Simulation summary

According to AM05, the (100) surface plane of lead tin selenide Pb4SnSe5 in Immm (8.6-Å-thick slab) (remark: doubtful: it includes the strain energy of another functional's geometry) has an E_surf of 0.3 J/m^2.

At the MACE-MPA-0 (machine-learned potential) level, the (100) surface plane of strontium zirconium titanium oxide Sr2ZrTiO6 in I4/m (11.2-Å-thick slab) shows an E_surf of 0.9 J/m^2.

At the MACE-MPA-0 (machine-learned potential) level, the (10-11) surface of Ni2Sn3 in R-3c (10.5 Å film) shows an E_surf of 0.9 J/m^2.

According to PBEsol, the (110) surface of Au8Ga2Sb in C2/m (7.5 Å film) (remark: doubtful: the cells may differ in a second way, such as a distortion that only some of them made, so their differences needn't come from the stated change) has an E_surf of 0.7 J/m^2.

According to PBEsol, the (110) surface plane of hafnium nickel carbide Hf2NiC in Cmcm (9.8-Å-thick slab) has an E_surf of 2.7 J/m^2.

At the HSE12s level, the (110) surface plane of mercury zinc telluride HgZnTe2 in I-42d (6.7-Å-thick slab) (remark: doubtful: it includes the strain energy of another functional's geometry) shows an E_surf of 0.2 J/m^2.

According to MACE-MPA-0+D3(BJ) (machine-learned potential), the (11-20) surface of SrLaAsS in R3m (4.3 Å film) has an E_surf of 1.0 J/m^2.

According to PBEsol, the (010) surface of MgF2 in Pbcn (11.1 Å film) has an E_surf of 0.8 J/m^2.

At the BLYP level, the (100) surface of Pb2SeTe in I41/amd (12.6 Å film) (remark: doubtful: it includes the strain energy of another functional's geometry) shows an E_surf of 0.0 J/m^2.

According to PET-OMAD-S (machine-learned potential), the (010) surface plane of Pt-In compound Pt5In in Cmmm (6.0-Å-thick slab) has an E_surf of 2.1 J/m^2.

At the r2SCAN level, the (010) surface of ZrTi4Mn in C2/m (8.9 Å film) shows an E_surf of 2.0 J/m^2.

At the PBEsol level, the (110) surface of IrCoGa2 in P4/mmm (6.3 Å film) shows an E_surf of 1.6 J/m^2.

At the r2SCAN+SOC level, the (101) surface plane of zirconium gold arsenide Zr4AuAs in P4/mcc (8.4-Å-thick slab) (remark: doubtful: it includes the strain energy of another functional's geometry) shows an E_surf of 1.6 J/m^2.

According to HSE12, the (110) surface plane of Mn-Ni-Al compound MnNi2Al3 in P4/mmm (5.9-Å-thick slab) (remark: doubtful: it includes the strain energy of another functional's geometry) has an E_surf of 1.5 J/m^2.

At the HSE06 level, the (001) surface of CeRuSn in C2/m (4.8 Å film) (remark: doubtful: it includes the strain energy of another functional's geometry) shows an E_surf of 1.1 J/m^2.

At the r2SCAN+SOC level, the (11-20) surface of Zr6InC in R-3 (4.3 Å film) (remark: doubtful: it includes the strain energy of another functional's geometry) shows an E_surf of 1.7 J/m^2.

According to EAM (force field), the (001) surface plane of Co-Al compound Co8Al in I4/mmm (5.2-Å-thick slab) has an E_surf of 2.0 J/m^2.

At the r2SCAN+D3(BJ)-ATM level, the (001) surface plane of magnesium vanadium oxide Mg4VO5 in I4/m (4.2-Å-thick slab) (remark: not the ground state) shows an E_surf of 1.3 J/m^2.

At the WC level, the (11-20) surface of SrGeF in R-3m (4.1 Å film) (remark: doubtful: it includes the strain energy of another functional's geometry) shows an E_surf of 0.6 J/m^2.

According to SevenNet-0 (machine-learned potential), the (100) surface plane of V-Pd compound VPd5 in Cmmm (3.8-Å-thick slab) has an E_surf of 1.5 J/m^2.

At the r2SCAN+D4 level, a (010)-oriented Br1 H1 K2 S1 surface in P21/m (7.2-Å-thick slab) shows an E_surf of 0.3 J/m^2.

According to BLYP, a (001)-oriented ε-Ti2N surface (6.0-Å-thick slab) (remark: doubtful: it includes the strain energy of another functional's geometry) has an E_surf of 2.3 J/m^2.

At the vdW-DF2 level, a (311)-oriented Cu3Au-type Pt3Sn surface (3.6-Å-thick slab) (remark: doubtful: it includes the strain energy of another functional's geometry) shows an E_surf of 0.8 J/m^2.

According to PBEsol, the (11-20) surface of CsLaTe2 in R3m (4.7 Å film) has an E_surf of 0.3 J/m^2.

According to MEAM (force field), the (11-20) surface plane of Co-Pd compound CoPd in P-6m2 (4.0-Å-thick slab) has an E_surf of 1.9 J/m^2.

At the PET-MAD-S 1.6+D3(BJ) (machine-learned potential) level, a (100)-oriented S2 Sb6 Te7 surface in C2/m (8.3-Å-thick slab) shows an E_surf of 0.3 J/m^2.

According to PET-OMAD-S (machine-learned potential), the (110) surface plane of Hf-Mo-Pd compound Hf4MoPd3 in P4/mmm (11.5-Å-thick slab) has an E_surf of 1.7 J/m^2.

At the PBEsol level, the (11-20) surface plane of Mg-Ir-Ag compound Mg6Ir2Ag in P-3m1 (6.8-Å-thick slab) shows an E_surf of 1.2 J/m^2.

At the HSE06 level, the (010) surface of RbLiCdS2 in C2/m (4.2 Å film) shows an E_surf of 0.4 J/m^2.

At the HSE06 level, the (001) surface plane of Pd-Au-Al compound Pd6Au5Al in Immm (12.4-Å-thick slab) (remark: doubtful: it includes the strain energy of another functional's geometry) shows an E_surf of 1.1 J/m^2.

At the LDA level, a (110)-oriented Cl2 I1 Rb1 Sn1 surface in P-1 (18.4-Å-thick slab) (remark: doubtful: it includes the strain energy of another functional's geometry) shows an E_surf of 0.2 J/m^2.

At the PET-OMAD-S (machine-learned potential) level, the (010) surface of Sr2ScSbO6 in P21/c (5.7 Å film) shows an E_surf of 1.2 J/m^2.